compound, symmetry, system, method, remark, result
Au4 Ge3 Mg1 Sr2, C222, "point defect Sn(Ge) (4-fold site), substitution level 1/9", DFT-PBEsol, -, density of states within about 0.4 eV of the Fermi level 0.411 states/eV per atom
Se3 Ta1 Te1 W1, P-6m2, "point defect Va(Se)× (site 3 of 3), 36-atom supercell", r²SCAN+rVV10, -, density of states within about 0.4 eV of the Fermi level 0.431 states/eV per atom
Bi4 Sc5 Te1, I4/m, "point defect Va(Bi)×, 30-atom supercell", DFT-r2SCAN, -, density of states within about 0.4 eV of the Fermi level 0.444 states/eV per atom
Al1 Ga1 Pt2 Sr1, I-4m2, -, r²SCAN+SOC, -, density of states within about 0.4 eV of the Fermi level 0.431 states/eV per atom
gamma-Nb5Si3, -, "point defect Fe(Si), substitution level 1/12", DFT-r2SCAN, -, density of states within about 0.4 eV of the Fermi level 0.666 states/eV per atom
Mo1 S2 Se2 Ta1, P-6m2, -, rev-vdW-DF2, -, density of states within about 0.4 eV of the Fermi level 0.465 states/eV per atom
Al8 Ni1, I4/mmm, -, vdW-DF-cx, -, density of states within about 0.4 eV of the Fermi level 0.425 states/eV per atom
C15 TaCr2, -, -, DFT-HSE06, -, density of states within about 0.4 eV of the Fermi level 0.606 states/eV per atom
Pt3 S1 Se3 Te2, Cm, "point defect Va(Pt)× (next to 5 Se and 1 Te), 27-atom supercell", TASK, "doubtful: the average over energy may be far from the value at the Fermi level itself, and can even change the other way", density of states within about 0.4 eV of the Fermi level 0.189 states/eV per atom
C3 Mo5 W1, Cm, -, HSE12s, -, density of states within about 0.4 eV of the Fermi level 0.436 states/eV per atom
Al1 Fe3, Fm-3m, "point defect Mo(Al), substitution level 1/8", SCAN+rVV10, doubtful, density of states within about 0.4 eV of the Fermi level 0.762 states/eV per atom; spin polarisation near the Fermi level -49.77 %; net spin moment of the cell 58.15 μB; largest spin moment on one atom 2.601 μB
Pt3Cu4, R3, -, DFT (LDA), -, density of states within about 0.4 eV of the Fermi level 0.705 states/eV per atom
C15 TiCr2, -, "point defect Mo(Cr), substitution level 1/16", HISS, -, density of states within about 0.4 eV of the Fermi level 0.384 states/eV per atom
Sr2Zn4GeSi3, P-4m2, -, DFT-HSE06, -, density of states within about 0.4 eV of the Fermi level 0.171 states/eV per atom
Ba9 In4 N1, P-1, -, v2-sregTM, -, density of states within about 0.4 eV of the Fermi level 1.032 states/eV per atom
Sr3CaAg4, P4/mmm, "neutral Sr vacancy (site 2 of 3), 32-atom cell", HISS, -, density of states within about 0.4 eV of the Fermi level 0.541 states/eV per atom